First-principles data

r²SCAN run on amorphous phase of InGaZnO4 (270 K/ps quench), Ga atom (bonded to 4 O at 1.80 to 1.89 Å) (the higher in coupling of 2 such), melt-quench model no. 8, without defects (remark: such values missed their lab check; a learned potential made the glass) finished: quadrupole coupling C_Q of ⁷¹Ga = -12.5 MHz, field-gradient asymmetry η = 0.81